Task: estimate the PET-OMAD-S (machine-learned potential) result for beta-strontium cyanamide [R-3m, No. 166].
Answer: Voigt–Reuss–Hill shear modulus 14.19 GPa, Young's modulus (Voigt–Reuss–Hill average) 39.45 GPa, C11 83.81 GPa, C12 34.12 GPa, C13 46.65 GPa and C33 139.9 GPa

Task: estimate the GGA-PBEsol result for AgAuCl<sub>6</sub> [R-3, No. 148].
Answer: Voigt–Reuss–Hill shear modulus 8.87 GPa, Young's modulus (Voigt–Reuss–Hill average) 22.77 GPa, C11 24.38 GPa, C12 6.55 GPa and C13 19.83 GPa

Q: What does rVV10 give for Sn<sub>3</sub>Zr<sub>2</sub>S<sub>7</sub>Se<sub>3</sub> [P3m1, No. 156]?
A: The Voigt–Reuss–Hill shear modulus is 21.03 GPa, the Young's modulus (Voigt–Reuss–Hill average) is 52.98 GPa, the C11 is 113.8 GPa, the C12 is 30.33 GPa and the C13 is 15.28 GPa.

Q: What does rev-vdW-DF2 give for TiPtS2Se2 [Cm]?
A: The Voigt–Reuss–Hill shear modulus is 22.93 GPa, the Young's modulus (Voigt–Reuss–Hill average) is 57.82 GPa and the VRH Poisson's ratio is 0.261.

Task: estimate the GGA-PBEsol result for ordered TiTe<sub>0.75</sub>Se<sub>0.25</sub> [C2, No. 5].
Answer: Voigt–Reuss–Hill shear modulus 65.49 GPa, Young's modulus (Voigt–Reuss–Hill average) 163.3 GPa, VRH Poisson's ratio 0.247, longitudinal sound velocity v<sub>l</sub> (polycrystalline) 5.290 km s⁻¹, aggregate shear-wave velocity V<sub>S</sub> 3.067 km s⁻¹ and Debye temperature from elastic constants 376.6 K

Task: estimate the GGA-PBEsol result for In<sub>2</sub>AgAsS<sub>2</sub> [I-4m2, No. 119].
Answer: Voigt–Reuss–Hill shear modulus 18.49 GPa, Young's modulus (Voigt–Reuss–Hill average) 50.28 GPa, C11 95.39 GPa, C12 35.53 GPa, C13 51.23 GPa and C33 71.90 GPa

Q: What does HISS give for Ta6NiPt [Pm-3]?
A: The Voigt–Reuss–Hill shear modulus is 117.7 GPa, the Young's modulus (Voigt–Reuss–Hill average) is 303.3 GPa, the highest Γ-point phonon frequency of the simulation cell is 288.1 1/cm, the ΔH<sub>mix</sub> relative to Ta<sub>3</sub>Pt (Pm-3n) and Ta<sub>3</sub>Ni (Pm-3n) is -1.142 meV per atom, the VRH Poisson's ratio is 0.288 and the longitudinal sound velocity v<sub>l</sub> (polycrystalline) is 4.867 km s⁻¹.

Q: What does MACE-MPA-0 (machine-learned potential) give for Cu2NiSn [P4/mmm]?
A: The Voigt–Reuss–Hill shear modulus is 46.30 GPa, the Young's modulus (Voigt–Reuss–Hill average) is 123.8 GPa, the C11 is 165.4 GPa, the C12 is 115.6 GPa, the C13 is 98.19 GPa and the C33 is 186.4 GPa.

Q: What does SevenNet-l3i5 (machine-learned potential) give for Al<sub>2</sub>Pt<sub>2</sub>LaIn [P-3m1, No. 164]?
A: The Voigt–Reuss–Hill shear modulus is 23.96 GPa, the Young's modulus (Voigt–Reuss–Hill average) is 66.55 GPa, the C11 is 158.9 GPa, the C12 is 104.2 GPa, the C13 is 76.43 GPa and the C33 is 106.3 GPa.

Q: What does PET-MAD-S 1.6 (machine-learned potential) give for Al<sub>2</sub>Ga<sub>2</sub>AsSb<sub>3</sub> [P3m1, No. 156]?
A: The Voigt–Reuss–Hill shear modulus is 30.51 GPa, the Young's modulus (Voigt–Reuss–Hill average) is 76.81 GPa, the C11 is 95.89 GPa, the C12 is 35.02 GPa, the C13 is 24.85 GPa and the C33 is 117.1 GPa.

Q: What does BEEF-vdW give for TiZrPt<sub>2</sub>S<sub>4</sub>Se<sub>4</sub> [C2/m, No. 12]?
A: The Voigt–Reuss–Hill shear modulus is 13.67 GPa, the Young's modulus (Voigt–Reuss–Hill average) is 33.75 GPa and the VRH Poisson's ratio is 0.235.

Q: What does MACE-MPA-0 (machine-learned potential) give for AlIn<sub>3</sub>Sb<sub>2</sub>As<sub>2</sub> [Pmm2, No. 25]?
A: The Voigt–Reuss–Hill shear modulus is 19.84 GPa, the Young's modulus (Voigt–Reuss–Hill average) is 52.19 GPa, the highest Γ-point phonon frequency of the simulation cell is 309.2 1/cm, the ΔH<sub>mix</sub> relative to In<sub>3</sub>AlAs<sub>4</sub> (Pmm2) and In<sub>3</sub>AlSb<sub>4</sub> (Pmm2) is 16.66 meV per atom, the VRH Poisson's ratio is 0.315 and the Vickers hardness predicted by an empirical model is 2.996 GPa.

Task: estimate the PET-OMAD-S (machine-learned potential) result for indium nitride [F-43m, No. 216].
Answer: Voigt–Reuss–Hill shear modulus 51.63 GPa, Young's modulus (Voigt–Reuss–Hill average) 136.8 GPa, C11 169.7 GPa, C12 110.9 GPa, C44 75.23 GPa and VRH Poisson's ratio 0.325

Q: What does PET-MAD-S 1.6 (machine-learned potential) give for LuLaS<sub>2</sub>F<sub>2</sub> [C2/m, No. 12]?
A: The Voigt–Reuss–Hill shear modulus is 36.80 GPa, the Young's modulus (Voigt–Reuss–Hill average) is 97.65 GPa, the highest Γ-point phonon frequency of the simulation cell is 386.8 1/cm, the VRH Poisson's ratio is 0.327, the longitudinal sound velocity v<sub>l</sub> (polycrystalline) is 4.699 km s⁻¹ and the aggregate shear-wave velocity V<sub>S</sub> is 2.383 km s⁻¹.

Task: estimate the rigid-ion Morse (force field) result for Sn<sub>2</sub>ZrSr<sub>2</sub>BaO<sub>9</sub> [P3m1, No. 156].
Answer: Voigt–Reuss–Hill shear modulus 93.56 GPa, Young's modulus (Voigt–Reuss–Hill average) 235.3 GPa, C11 283.6 GPa, C12 97.19 GPa, C13 104.6 GPa and C33 276.1 GPa

Q: What does PET-MAD-S 1.6 (machine-learned potential) give for CdZn3TeS3 [Amm2]?
A: The Voigt–Reuss–Hill shear modulus is 24.05 GPa, the Young's modulus (Voigt–Reuss–Hill average) is 63.55 GPa, the highest Γ-point phonon frequency of the simulation cell is 302.1 1/cm, the ΔH<sub>mix</sub> relative to CdZn<sub>3</sub>S<sub>4</sub> (Amm2) and CdZn<sub>3</sub>Te<sub>4</sub> (Amm2) is 88.07 meV per atom, the VRH Poisson's ratio is 0.321 and the longitudinal sound velocity v<sub>l</sub> (polycrystalline) is 4.375 km s⁻¹.

Task: estimate the SevenNet-0 (machine-learned potential) result for Cu<sub>2</sub>Sr [P6/mmm, No. 191].
Answer: Voigt–Reuss–Hill shear modulus 15.13 GPa, Young's modulus (Voigt–Reuss–Hill average) 41.04 GPa, C11 74.75 GPa, C12 51.41 GPa, C13 32.96 GPa and C33 56.54 GPa

Task: estimate the MACE-MPA-0 (machine-learned potential) result for CdPb<sub>3</sub>S<sub>2</sub>Se<sub>2</sub> [R-3m, No. 166].
Answer: Voigt–Reuss–Hill shear modulus 14.59 GPa, Young's modulus (Voigt–Reuss–Hill average) 39.95 GPa, C11 63.00 GPa, C12 46.30 GPa, C13 40.93 GPa and C33 74.88 GPa

Q: What does PET-OMAD-S (machine-learned potential) give for W<sub>2</sub>NbC<sub>2</sub> [R-3m, No. 166]?
A: The Voigt–Reuss–Hill shear modulus is 77.89 GPa, the Young's modulus (Voigt–Reuss–Hill average) is 214.7 GPa, the C11 is 425.1 GPa, the C12 is 203.4 GPa, the C13 is 230.8 GPa and the C33 is 475.3 GPa.

Task: estimate the PET-OMAD-S (machine-learned potential) result for W<sub>3</sub>Mo<sub>3</sub>Nb<sub>4</sub>Ta<sub>2</sub> [I4/mmm, No. 139].
Answer: Voigt–Reuss–Hill shear modulus 58.47 GPa, Young's modulus (Voigt–Reuss–Hill average) 160.8 GPa, highest Γ-point phonon frequency of the simulation cell 239.6 1/cm, ΔH<sub>mix</sub> relative to TaNb<sub>2</sub>Mo<sub>3</sub> (P4/mmm) and TaNb<sub>2</sub>W<sub>3</sub> (P4/mmm) 0.568 meV per atom, VRH Poisson's ratio 0.375 and longitudinal sound velocity v<sub>l</sub> (polycrystalline) 4.696 km s⁻¹

Q: What does MACE-MPA-0 (machine-learned potential) give for NbTiN [P31m]?
A: The Voigt–Reuss–Hill shear modulus is 97.34 GPa, the Young's modulus (Voigt–Reuss–Hill average) is 256.8 GPa, the C11 is 385.0 GPa, the C12 is 162.6 GPa, the C13 is 167.1 GPa and the C33 is 366.0 GPa.

Task: estimate the MACE-MPA-0 (machine-learned potential) result for Cu<sub>4</sub>Mg<sub>4</sub>AsP<sub>3</sub> [I4mm, No. 107].
Answer: Voigt–Reuss–Hill shear modulus 39.40 GPa, Young's modulus (Voigt–Reuss–Hill average) 103.7 GPa, highest Γ-point phonon frequency of the simulation cell 298.9 1/cm, ΔH<sub>mix</sub> relative to MgCuAs (P4/nmm) and MgCuP (P4/nmm) 4.362 meV per atom, VRH Poisson's ratio 0.316 and longitudinal sound velocity v<sub>l</sub> (polycrystalline) 5.628 km s⁻¹

Q: What does SevenNet-0 (machine-learned potential) give for Ti6N2O [P-31m]?
A: The Voigt–Reuss–Hill shear modulus is 49.95 GPa, the Young's modulus (Voigt–Reuss–Hill average) is 134.3 GPa, the C11 is 264.4 GPa, the C12 is 113.5 GPa, the C13 is 74.41 GPa and the C33 is 246.5 GPa.

Q: What does PET-OMAD-S (machine-learned potential) give for SnPt<sub>2</sub>Ti<sub>2</sub>Si [P-4m2, No. 115]?
A: The Voigt–Reuss–Hill shear modulus is 64.75 GPa, the Young's modulus (Voigt–Reuss–Hill average) is 170.7 GPa, the C11 is 251.3 GPa, the C12 is 97.13 GPa, the C13 is 122.8 GPa and the C33 is 221.4 GPa.

Q: What does PET-OMat-S (machine-learned potential) give for Al<sub>7</sub>Ag [P4/mmm, No. 123]?
A: The Voigt–Reuss–Hill shear modulus is 17.72 GPa, the Young's modulus (Voigt–Reuss–Hill average) is 49.41 GPa, the C11 is 104.0 GPa, the C12 is 61.99 GPa, the C13 is 65.18 GPa and the C33 is 107.8 GPa.

Task: estimate the GGA-PBEsol result for RhPSe [P213].
Answer: Voigt–Reuss–Hill shear modulus 101.6 GPa, Young's modulus (Voigt–Reuss–Hill average) 254.0 GPa, C11 354.3 GPa, C12 77.02 GPa and C44 82.32 GPa

Q: What does PET-MAD-S 1.6 (machine-learned potential) give for Zn2Si [Fm-3m]?
A: The Voigt–Reuss–Hill shear modulus is 25.37 GPa, the Young's modulus (Voigt–Reuss–Hill average) is 68.20 GPa, the C11 is 97.34 GPa, the C12 is 60.84 GPa, the C44 is 31.63 GPa and the VRH Poisson's ratio is 0.344.

Q: What does PET-MAD-S 1.6 (machine-learned potential) give for TiSiSb [P4/nmm]?
A: The Voigt–Reuss–Hill shear modulus is 81.96 GPa, the Young's modulus (Voigt–Reuss–Hill average) is 194.3 GPa, the C11 is 174.5 GPa, the C12 is 80.56 GPa, the C13 is 56.26 GPa and the C33 is 190.8 GPa.

Task: estimate the PET-OMat-S (machine-learned potential) result for HfCu<sub>2</sub>Te<sub>3</sub> [P2<sub>1</sub>/m, No. 11].
Answer: Voigt–Reuss–Hill shear modulus 18.50 GPa, Young's modulus (Voigt–Reuss–Hill average) 46.79 GPa, VRH Poisson's ratio 0.264, longitudinal sound velocity v<sub>l</sub> (polycrystalline) 2.782 km s⁻¹, aggregate shear-wave velocity V<sub>S</sub> 1.575 km s⁻¹ and Debye temperature from elastic constants 177.1 K

Task: estimate the MACE-MPA-0 (machine-learned potential) result for IrMoZrHf [P4mm, No. 99].
Answer: Voigt–Reuss–Hill shear modulus 70.08 GPa, Young's modulus (Voigt–Reuss–Hill average) 185.9 GPa, C11 287.0 GPa, C12 146.6 GPa, C13 108.2 GPa and C33 310.2 GPa

Task: estimate the PET-MAD-S 1.6 (machine-learned potential) result for RhYGe<sub>3</sub> [I4mm, No. 107].
Answer: Voigt–Reuss–Hill shear modulus 28.83 GPa, Young's modulus (Voigt–Reuss–Hill average) 78.83 GPa, C11 126.1 GPa, C12 89.47 GPa, C13 75.21 GPa and C33 159.3 GPa

Q: What does BLYP give for CaMgTe<sub>2</sub> [P4/mmm, No. 123]?
A: The Voigt–Reuss–Hill shear modulus is 27.06 GPa, the Young's modulus (Voigt–Reuss–Hill average) is 66.71 GPa, the C11 is 73.51 GPa, the C12 is 27.39 GPa, the C13 is 22.82 GPa and the C33 is 81.07 GPa.